Formula	Case	Method	Remark	Activation energy relative to the separately adsorbed reactants [eV]
Ru(acac)3* + O* → Ru(CH3C(O)CHC(CH2)O)(acac)2* + OH* on Ru(10-15)	acac: acetylacetonate	rev-vdW-DF2	this method missed its lab check	1.20
reaction MoH((CH3)3CN)2Cl* + H* → Mo((CH3)3CN)2Cl* + H2* on Mo(110)	-	optB88-vdW//rev-vdW-DF2	the same calculation in rev-vdW-DF2 missed its lab check; a ligand is bound by another atom than usual; probably too high; only an estimate, as no saddle converged; further bonds break past the saddle	1.55
the reaction Mo((CH3)3CNH)(NH)* + H* → Mo(NH)* + (CH3)3CNH2* on Mo/N-terminated β-Mo2N(001)	-	RPBE//rev-vdW-DF2	only an estimate, as no saddle converged	2.39
reaction CH2CHC(O)CHCHCHC* + O* → CH2CHC(O)CHCCHC* + OH* on the Rh(111) surface	-	r2SCAN+rVV10//rev-vdW-DF2	the same calculation in rev-vdW-DF2 missed its lab check; the slab's lower magnetic state isn't used	1.65
Al(CH3)3* + CuI* → Al(CH3)3I* + Cu* on θ-CuAl2(001) (Al termination)	-	optB88-vdW//rev-vdW-DF2	the same calculation in rev-vdW-DF2 missed its lab check; only an estimate, as no saddle converged; further bonds break past the saddle	0.65
*Al(CH3)3Cl + *RuCl(CO)3 → *Ru(CH3)Cl(CO)3 + *Al(CH3)2Cl on Al-terminated RuAl(100)	-	RPBE//rev-vdW-DF2	an adsorbate has partly split	1.22
reaction IrF6* + B* → IrF5* + BF* on the Ir(211) surface	-	rev-vdW-DF2	this method missed its lab check	0.85
reaction H2O* + I* → HI* + OH* on the Cu(111) surface	-	optB88-vdW//rev-vdW-DF2	the same calculation in rev-vdW-DF2 missed its lab check	1.62
reaction CH3NC(CH3)NCH2* + O* → CH3NC(CH3)NCH* + OH* on the Co(0001) surface	-	optB88-vdW//rev-vdW-DF2	the same calculation in rev-vdW-DF2 missed its lab check	1.06
the reaction CH3C(CH3)N* + O* → CH3C(CH2)N* + OH* on W(110)	-	optB88-vdW//rev-vdW-DF2	the same calculation in rev-vdW-DF2 missed its lab check	1.39
the reaction Si3H8* + F* → SiH3SiH2SiH2* + HF* on Si-terminated NbSi2(10-12)	-	rev-vdW-DF2	this method missed its lab check; a lower path, on which other bonds change too, may exist; only an estimate, as no saddle converged	1.67
the reaction TiNCl* + H* → TiN* + HCl* on N/Ti-terminated TiN(100)	-	r2SCAN+rVV10//rev-vdW-DF2	the same calculation in rev-vdW-DF2 missed its lab check; freeing the products takes more than this barrier; a lower minimum lies just before the saddle; only an estimate, as no saddle converged; a reactant or product has no intact minimum	2.52
reaction Ti(N(CH3)2)2Cl2* + Al* → Ti(N(CH3)2)2Cl* + AlCl* on Al-terminated Al3Ti(110)	-	optB88-vdW//rev-vdW-DF2	the same calculation in rev-vdW-DF2 missed its lab check; a lower path, on which other bonds change too, may exist	0.98
elementary step SiCl* + H* → HCl* + Si* on NiSi2(111) with Si termination	-	RPBE//rev-vdW-DF2	-	1.28
reaction CH3C* + O* → CH2C* + OH* on the Ni(111) surface	-	rev-vdW-DF2	this method missed its lab check	1.31